DFT results

HSE06 ΔSCF on r²SCAN+rVV10 geometries gives a surface Zr atom (bonded to 6 O, and to S of the adsorbate; 1.3 Å below the adsorbate-free surface's top heavy atom) beside intact adsorbed BuSH on hydroxylated monoclinic ZrO2(-111), with 4.5 bridging OH per nm² (coverage 0.75 per nm²) (remark: its lab check passed, but had no case like this; at best metastable, as a reacted form is lower; a bond of the surface opens; less sure for a transition metal in a compound) a Zr 3d5/2 BE shift from the substrate signal of 0.17 eV.